DFT results

CaB3O4(OH)3 in P21/c, (111) surface
functional: r2SCAN
IP: 6.82 eV

NbHfBa2Te6 in Cm
functional: r2SCAN
remark: without spin-orbit coupling
calculated E_gap: 0.18 eV

WMn3O6 in Pa-3
functional: r²SCAN+U
energy gain of noncollinear order over the lowest collinear state: 2.9 meV per magnetic atom
energy lowering due to spin noncollinearity with the structure frozen: 3.0 meV per magnetic atom
energy gain of noncoplanar order over the lowest coplanar or collinear state: 0.6 meV per magnetic atom
stabilisation energy of the lowest-energy order found (collinear or non-collinear) with respect to the candidate's own magnetic order: 2.9 meV per magnetic atom
angle between the closest noncollinear magnetic moments: 141 °
net magnetic moment per magnetic atom with unconstrained spin directions: 0.00 Bohr magnetons

NaSbO3 in C2/m
functional: a fit to the RPA's screening (on r²SCAN's bands)
screening wave vector: 1.23 Å⁻¹

PbZr3C2 in P6_3/mmc, spin-restricted
functional: r2SCAN
bulk modulus B0: 144 GPa

GeSi in P3_112, spin-restricted
functional: r2SCAN
average volume per atom: 23.1 Å3/atom

BaTiO in P-1
functional: r2SCAN
formation energy from the elements: -1.85 eV/atom

MnNbP in Pnma, double counting: fixed, bands: r2scan, kelvin: 600
functional: r²SCAN+DMFT at 600 K with a fixed double counting, paramagnetic
DMFT-calculated electronic gap of the paramagnet: 0.0 eV
maximum persistent local moment μ_loc (one Cartesian component, paramagnetic DMFT): 0.68 Bohr magnetons
largest DMFT instantaneous local moment m_inst along the spin quantisation axis: 1.99 Bohr magnetons

(0001)-oriented Os3Mn4Tc surface in P-6m2
functional: r2SCAN
specific surface energy: 2.15 J/m2

copper stannate in P-1, start: HSE06
functional: DFT (HSE06)
HSE06 starting-point band gap for G0W0: 3.35 eV

Co2Zr6C5N in Pmmm
functional: PBEsol
ρ: 6.95 g cm⁻³
E_hull (compound itself excluded from the hull): 65 meV per atom
N(EF): 0.35 per eV per atom

HgSnSe in Cmme
functional: G₀W₀@HSE06 with spin-orbit coupling
signed inversion gap at the G0W0 level (negative when bands are inverted): -0.80 eV
energy margin of the topological classification (G0W0): 0.50 eV
lasting inversion energy E_inv at the G_0W_0 level: -0.50 eV

Ag3Cu2F9 in R-3c
functional: r2SCAN
calculated E_gap: 0.73 eV

LaNbO3 in P21
functional: r2SCAN
formation energy from the elements: -3.24 eV/atom

YCo4Al in Cmmm, double counting: fixed, bands: r2scan, kelvin: 600
functional: r²SCAN+DMFT at 600 K with a fixed double counting, paramagnetic
DMFT-calculated electronic gap of the paramagnet: 0.0 eV
maximum persistent local moment μ_loc (one Cartesian component, paramagnetic DMFT): 0.54 Bohr magnetons
largest DMFT instantaneous local moment m_inst along the spin quantisation axis: 1.49 Bohr magnetons

Al4Co2Mn in R-3m
functional: r2SCAN
average volume per atom: 13.2 Å3/atom

ScCo2Pt in Pm
functional: r2SCAN
remark: the magnetic order is undecided
maximum on-site magnetic moment: 1.96 Bohr magnetons
saturation magnetisation μ_0M_s: 0.71 T
absolute DOS spin polarization at EF: 38 %
lowest energy among non-FM spin configurations, referenced to FM: 0.0 meV per magnetic atom

ScSiSe in P-3m1
functional: HSE06
calculated E_gap: 0.00 eV

LuYCo2C2 in Pmmm
functional: r2SCAN
average volume per atom: 14.8 Å3/atom

K8MnGa7O20H4 in P1
functional: HSE06
calculated Eg^dir: 1.67 eV
calculated band gap in the presence of spin-orbit coupling: 1.65 eV

NiCuLa2O5 in P2/c
functional: r²SCAN+U
maximum on-site magnetic moment: 1.56 Bohr magnetons
saturation magnetisation μ_0M_s: 0.00 T
lowest energy among non-FM spin configurations, referenced to FM: -127 meV per magnetic atom

Zn2Fe5V3 in R3m
functional: r2SCAN
ρ: 7.36 g cm⁻³
E_hull (compound itself excluded from the hull): 103 meV per atom
cohesion energy: 4.05 eV/atom
N(EF): 0.72 per eV per atom

CuNiSi2 in Pmc2_1, spin-restricted
functional: r2SCAN
average volume per atom: 12.8 Å3/atom

CuFeSc2O6 in Ibca
functional: r²SCAN+U
ρ: 4.58 g cm⁻³
E_hull (compound itself excluded from the hull): 55 meV per atom

InCs5Te4 in P-42m
functional: r²SCAN+rVV10
ρ: 3.56 g cm⁻³
E_hull (compound itself excluded from the hull): 198 meV per atom
cohesion energy: 2.62 eV/atom

SiP2N4S in P2_1/c
functional: r²SCAN+rVV10
ρ: 2.87 g cm⁻³
E_hull (compound itself excluded from the hull): 42 meV per atom
cohesion energy: 4.91 eV/atom

VGd2O5 in P2_1/c
functional: r²SCAN+U
maximum on-site magnetic moment: 6.85 Bohr magnetons
saturation magnetisation μ_0M_s: 0.00 T
lowest energy among non-FM spin configurations, referenced to FM: -3 meV per magnetic atom

nickel ferrite in Cm
functional: r²SCAN+U
G: 77 GPa
Young's modulus (Y): 203 GPa
experiment: NiFe2O4 (Fd-3m): shear modulus 73.4 GPa (polycrystal, 298 K), Young's modulus 180 GPa

AuGeNbO5 in Pbca
functional: r2SCAN
ρ: 8.02 g cm⁻³
E_hull (compound itself excluded from the hull): 87 meV per atom
cohesion energy: 5.37 eV/atom

Co2Li4Na2O5 in Pmn2_1
functional: r²SCAN+U
ρ: 3.06 g cm⁻³
E_hull (compound itself excluded from the hull): 79 meV per atom

ZnHgAs4 in C2
functional: r²SCAN+rVV10
ρ: 6.68 g cm⁻³
cohesion energy: 2.50 eV/atom

Ir3Ni4Ta2Se in Immm
functional: r²SCAN+rVV10
average volume per atom: 14.4 Å3/atom